{"formula": "Sn3TiS4Se4", "sg": "P3m1", "xc": "GLLB-SC", "hole mass (harmonic mean over directions) [m_e]": 0.313}
{"formula": "tetragonal spinel LiZnNbO₄", "case": "uniaxial [001] strain of +1.6%", "xc": "PET-OMAD-S (machine-learned potential)", "energy relative to the unstrained cell [meV/atom]": 0.749, "uniaxial stress, positive in tension [GPa]": 1.415}
{"formula": "TiWO₅", "sg": "#38", "case": "under biaxial strain of -3% in the (100) plane", "xc": "DFT (PBE)", "longest distance from W to its first shell of neighbours [Å]": 2.007, "strain normal to the (100) plane [%]": 0.392}
{"formula": "wurtzite CdSe", "xc": "PET-OMat-S (machine-learned potential)", "lowest optical phonon at the zone centre (negative if imaginary) [cm⁻¹]": 37.09}